r²SCAN predicts that one impact of a neutral 25 eV H atom on clean Mo(110) surface (0 K slab, normal-incidence trajectory whose line lies 0.87 Å from one Mo at the top and 0.84 Å from another Mo 2.1 Å under the top, taken at the projectile's force maximum) (remark: not checked against measurements; one trajectory, not a mean; leaves out the loss to the electrons, which may be larger) has a potential energy relative to the slab at rest and the projectile at infinity of 22.12 eV.
r²SCAN+rVV10 gives a HfSSe (Se-Hf-S from the bottom) on HfS2 bilayer in AbC CbA stacking (stacking sequence read from the bottom up, capital letters denote anions, lattice-matched by strain) (remark: not checked against measurements) a relative energy ΔE (reference: AbC AcB stacking) of 64.75 meV per unit cell, a van der Waals gap (distance between facing atomic planes) of 3.668 Å and an electrostatic potential jump from the vacuum below to the vacuum above of 55.1 mV.
B2GP-PLYP-D3(BJ)//ωB97X-D3(BJ) predicts that the gas-phase dissociative electron attachment e⁻ + CuF(hfac) → CuF⁻ + hfac (hfac: hexafluoroacetylacetonato) (remark: not checked against measurements) has a thermodynamic threshold (T = 0 K) of 1.66 eV.
binary-encounter-Bethe (BEB) theory on G0W0 levels//ωB97X-D3(BJ) predicts that gaseous Ru(C2H4)(CO)4 (name: tetracarbonyl(ethylene)ruthenium) (remark: not checked against measurements) has a maximum total electron ionization cross section σ_max of 23.6 Å² and a peak position of the electron-impact ionization cross section of 84 eV.
r²SCAN + one-dimensional multiphonon theory with HSE06 coupling gives the La_Hf defect in hafnium zirconate (Pc) (total magnetic moment 3 μB for q = +2 and 2 μB for q = +1) (remark: the same atoms are lower as another defect; the spin is unsure; one charge would lose its carrier to a band; the host also self-traps holes; from an extrapolated curve; such values missed their lab check badly, and real capture can be far faster) a hole capture cross-section σp at 300 K via direct multiphonon emission, defect charge q = +1 before capture of 4.5e-22 cm².
r²SCAN+rVV10 predicts that one Ar atom in amorphous SiO_x network with stoichiometry x = 1.5 (represented by Si44O66) (static structure, most stable location in one simulation box, center-to-nearest-atom distance in undisturbed glass: 3.08 Å, shortest contact: Ar···O 3.14 Å) (remark: the glass is a bond-switching model) has a net Bader charge of the argon atom of 0.00 e, a maximum host-atom displacement of 0.07 Å and a deformation energy of the glass of 0.01 eV.
transition-state theory with Eckart tunneling on ωB97M-V//ωB97X-D3(BJ) gives the oxidative addition PtCl2(CO)(g) + H2S(g) → PtH(SH)Cl2(CO)(g) (remark: this method missed its lab check on rates; overstated, as the saddle lies below the reactants; may be far slower at low pressure; the pair may be trapped as a complex) a log10 of the bimolecular rate constant in cm³/(molecule·s) at 100 °C (high-pressure limit) of -11.5, a log10 of the bimolecular rate constant in cm³/(molecule·s) at 200 °C (high-pressure limit) of -11.9, a log10 of the bimolecular rate constant in cm³/(molecule·s) at 300 °C (high-pressure limit) of -12.1 and a log10 of the bimolecular rate constant in cm³/(molecule·s) at 400 °C (high-pressure limit) of -12.3.
ωB97X-D3(BJ) predicts that the pre-reactive complex for the protonolysis reaction Ta(CH3O)2I3 + CH3OH → Ta(CH3O)3I2 + HI in the gas phase (multiplicity = 1) has an entropy relative to the separated reactants at 298 K and 1 bar of -154.3 J/(mol K) and a net Hirshfeld charge on the first reactant moiety of -0.17 e.
PBEsol (partly with r²SCAN force constants) + T-matrix gives the Fe_i defect in cubic diamond (carbon) (q = +2) (remark: not checked against measurements; from a small supercell, whose images affect the defect strongly) a lowest-lying phonon scattering resonance frequency, phase-shift derived, sharp or broad of 6.1 THz.
PBEsol ΔSCF on r²SCAN geometries predicts that an O atom (bonded to 3 Zr at 2.02 to 2.52 Å; 4.4 Å into the amorphous ZrO2 from the electrode's outer plane) in a stack of Pt(111)/amorphous ZrO2/Pt(111) stack (remark: atoms' shifts narrowly missed their lab check; one small model of the interface; the oxide's binding energies are probably too high) has an O 1s core-electron binding energy (CEBE) from the Fermi level, with one-line calibration to experiment of 529.06 eV.
B2GP-PLYP-D3(BJ)//ωB97X-D3(BJ) predicts that gaseous IrCp(vtms)(CO) (name: carbonyl(cyclopentadienyl)(vinyltrimethylsilane)iridium) (remark: not checked against measurements; the ion is at best metastable) has a VDE (anion) of 1.48 eV.
DD-r²SCAN gives the Au_Zn defect in wurtzite zinc monoxide (ground-state configuration in each charge state) (remark: not checked against measurements) a P_min (q = 0), lowest principal value of the elastic dipole tensor Pij (P > 0 for expansion) of 3.8 eV, an intermediate eigenvalue of the elastic dipole tensor in charge state 0 (positive for lattice expansion) of 6.2 eV and a largest eigenvalue of the defect force-dipole tensor at charge 0 (positive when the defect expands the lattice) of 11.0 eV.